DFT results

Task: estimate the r²SCAN result for V<sub>3</sub>Mo<sub>8</sub> (space group C2/m).
Answer: plasma frequency 6.75 eV, root mean square (RMS) electron velocity on the Fermi surface 7.15 ×10⁵ m/s, product of electrical resistivity ρ and carrier mean free path λ 8.29 ×10⁻¹⁶ Ω m², ω<sub>p</sub>,min 6.37 eV, ħω_p (max) 7.14 eV and electrical resistivity times electron mean free path (ρ·λ) for transport along the best axis 7.63 ×10⁻¹⁶ Ω m²

Q: What does r²SCAN+rVV10 give for Ba2SrSb2 (space group P21/c)?
A: The hole effective mass at 16° from the normal to the ab plane is 1.1 mₑ, the hole effective mass along b is 2.1 mₑ and the hole mass 16° off the a-axis is 5.3 mₑ.

Q: What does HSE06 give for Y<sub>2</sub>Co<sub>2</sub>SnSiC (space group Cm)?
A: The calculated band gap is 0.00 eV.

Task: estimate the r²SCAN result for Ba<sub>3</sub>Pb<sub>2</sub>ThO<sub>9</sub> (space group P-3m1).
Answer: nearest-neighbour bond length d(Pb–O) 2.13 angstrom, nearest-neighbour bond length d(Th–O) 2.26 angstrom and nearest-neighbour bond length d(Ba–O) 2.92 angstrom

Task: estimate the r²SCAN+rVV10 result for Ca<sub>4</sub>P<sub>2</sub>Te (space group Fd-3m).
Answer: mean Bader charge on calcium atoms 1.45 e, mean Bader charge on phosphorus atoms -2.13 e and mean Bader charge on tellurium atoms -1.53 e

Task: estimate the r²SCAN result for LaGaO<sub>2</sub>S (space group P4mm).
Answer: mean atoms-in-molecules (AIM) basin volume for La 18.8 Å³, mean atoms-in-molecules (AIM) basin volume for Ga 9.3 Å³, mean atoms-in-molecules (AIM) basin volume for O 13.8 Å³ and mean atoms-in-molecules (AIM) basin volume for S 28.7 Å³

Q: What does r²SCAN give for PdSbF6 (space group Fm-3m)?
A: The F 2p PDOS per atom integrated over occupied states is 5.6 and the F 2p-band center vs. E<sub>F</sub> (occupied states) is -6.21 eV.

Task: estimate the HSE06 result for K3U2ZrO9 (space group P3m1).
Answer: maximum absolute site-projected moment within U spheres 0.87 Bohr magnetons

Q: What does r²SCAN give for Mg8Ag (space group I4/mmm)?
A: The interband contribution to ε<sub>2</sub> at 3 eV is 2.5 and the interband contribution to ε<sub>2</sub> at 5 eV is 0.53.

Q: What does r²SCAN+rVV10 shifted to the HSE06 gap give for Rb<sub>3</sub>PrTm<sub>2</sub>Te<sub>6</sub> (space group C2/m)?
A: The refractive index n for 589 nm light polarised normal to (001) is 2.56, the refractive index n<sub>b</sub> at 589 nm is 2.85 and the refractive index at 589 nm for light polarized along a is 2.85.

Q: What does r²SCAN give for Ca<sub>3</sub>Ag<sub>3</sub>Zn<sub>8</sub> (space group Immm)?
A: The orbital-resolved DOS at E<sub>F</sub> for Ca 3d (eV⁻¹ per Ca atom) is 0.57, the orbital-resolved DOS at E<sub>F</sub> for Ag 4d (eV⁻¹ per Ag atom) is 0.034 and the orbital-resolved DOS at E<sub>F</sub> for Zn 3d (eV⁻¹ per Zn atom) is 0.006.

Q: What does r²SCAN+rVV10 give for Y<sub>2</sub>SnTe (space group R-3m)?
A: The G is 34.4 GPa, the Young's modulus E is 86.1 GPa, the ν is 0.25, the density is 5.90 g cm⁻³, the bulk modulus is 58.1 GPa and the Ranganathan–Ostoja-Starzewski anisotropy index is 1.3.

Task: estimate the HSE06 result for La<sub>4</sub>YSb<sub>5</sub> (space group I4/m).
Answer: calculated band gap 0.00 eV

Task: estimate the r²SCAN result for Dy<sub>2</sub>Te<sub>4</sub>SO<sub>14</sub> (space group P-1).
Answer: electron DOS effective mass 4.0 mₑ, effective density of states at the conduction band edge at 300 K 2e+20 per cm³, energy offset of the second conduction band from the first 0.13 eV, valence-band hole effective mass 6.7 mₑ, valence band DOS mass 9.1 mₑ and 300 K effective density of valence-band states N<sub>V</sub> 6.9e+20 per cm³

Task: estimate the r²SCAN+rVV10 result for Fr<sub>2</sub>LiYbBr<sub>6</sub> (space group Fm-3m).
Answer: electron band mass 19.00 mₑ

Q: What does r²SCAN give for ScPdAl<sub>2</sub> (space group Cmcm)?
A: The bulk modulus is 113 GPa.

Q: What does r²SCAN+rVV10 give for C<sub>2</sub>H<sub>9</sub>NO<sub>6</sub>P<sub>2</sub> (space group P-1)?
A: The linear pressure coefficient of E<sub>g</sub> is 122 meV/GPa, the calculated bandgap volume deformation potential α<sub>V</sub> is -3.18 eV, the calculated V(∂E<sub>g</sub>^dir/∂V) is -2.92 eV and the bulk modulus is 26.0 GPa.

Task: estimate the r²SCAN result for Ba<sub>2</sub>Pd<sub>3</sub>AgGe<sub>4</sub> (space group P-4m2).
Answer: width of the hyperbolic frequency range 0.00 eV and average interband ε₂ between 800 and 2500 nm 35

Task: estimate the r²SCAN result for Ba8Pd2Pt3 (space group C2/m).
Answer: orbital-resolved DOS at E<sub>F</sub> for Ba 5d (eV⁻¹ per Ba atom) 0.39, orbital-resolved DOS at E<sub>F</sub> for Pd 4d (eV⁻¹ per Pd atom) 0.043 and orbital-resolved DOS at E<sub>F</sub> for Pt 5d (eV⁻¹ per Pt atom) 0.043

Q: What does r²SCAN give for GaV<sub>2</sub>O<sub>4</sub> (space group I4<sub>1</sub>/amd)?
A: The average vanadium spin moment with its induced spin polarisation included is 2.32 Bohr magnetons.

Q: What does r²SCAN give for Pd<sub>6</sub>AuSn (space group P4/mmm)?
A: The ε<sub>1</sub> at 633 nm is -6.8 and the imaginary dielectric function ε<sub>2</sub>(633 nm) is 17.

Task: estimate the r²SCAN result for Mg<sub>3</sub>Ag<sub>2</sub>Ga (space group P4/mmm).
Answer: mean atoms-in-molecules (AIM) basin volume for Mg 6.4 Å³, mean atoms-in-molecules (AIM) basin volume for Ag 30.0 Å³ and mean atoms-in-molecules (AIM) basin volume for Ga 30.0 Å³

Task: estimate the HSE06+SOC result for CuIn<sub>3</sub>As<sub>2</sub>Se<sub>2</sub> (space group P-4m2).
Answer: m<sub>e</sub>* (lightest direction) 0.050 mₑ, largest principal electron effective mass 0.054 mₑ, electron DOS effective mass 0.046 mₑ, effective density of states at the conduction band edge at 300 K 2.5e+17 per cm³, valence-band hole effective mass 0.67 mₑ and effective mass of holes m<sub>h</sub> along the lowest-mass direction 0.66 mₑ

Q: What does r²SCAN give for Cr<sub>5</sub>SnSe<sub>8</sub> (space group Cm)?
A: The E<sub>form</sub> is -0.73 eV/atom.

Q: What does r²SCAN give for TaV<sub>2</sub>Sb (space group Ama2)?
A: The mean atoms-in-molecules (AIM) basin volume for Ta is 17.1 Å³, the mean atoms-in-molecules (AIM) basin volume for V is 12.2 Å³ and the mean atoms-in-molecules (AIM) basin volume for Sb is 22.6 Å³.

Task: estimate the r²SCAN+rVV10 result for K<sub>2</sub>NaInSb<sub>2</sub> (space group Cmce).
Answer: In quadrupolar coupling constant C<sub>Q</sub> (absolute value) 20.4 MHz and highest NQR transition frequency for In 3.38 MHz

Task: estimate the r²SCAN result for CaAu2Sb (space group Pmmm).
Answer: lightness (L*) 74, a* (CIELAB colour) -3, CIELAB b* 0.00 and C* (CIELAB color) 3

Task: estimate the r²SCAN result for MnPt<sub>6</sub>In (space group Fm-3m).
Answer: lightness (L*) 85, a* (CIELAB colour) -2, CIELAB b* 1 and C* (CIELAB color) 3

Task: estimate the r²SCAN+rVV10 result for C15H13BrCl2N2O3 (space group P-1).
Answer: V<sub>zz</sub> at the Br nucleus 76.9 ×10²¹ V/m², EFG asymmetry parameter η at the Br site 0.06, Br quadrupolar coupling constant C<sub>Q</sub> (absolute value) 574 MHz and highest NQR transition frequency for Br 287 MHz

Q: What does r²SCAN give for MgHf<sub>2</sub>In<sub>3</sub> (space group Cmmm)?
A: The atomic volume is 21.3 A^3/atom.

Q: What does r²SCAN give for FeAsTe (space group P2<sub>1</sub>)?
A: The nearest-neighbour bond length d(Fe–As) is 2.33 angstrom and the nearest-neighbour bond length d(Fe–Te) is 2.46 angstrom.

Q: What does r²SCAN give for Y<sub>7</sub>Ru<sub>2</sub>Te<sub>2</sub> (space group Imm2)?
A: The mean atoms-in-molecules (AIM) basin volume for Y is 19.6 Å³, the mean atoms-in-molecules (AIM) basin volume for Ru is 39.5 Å³ and the mean atoms-in-molecules (AIM) basin volume for Te is 40.4 Å³.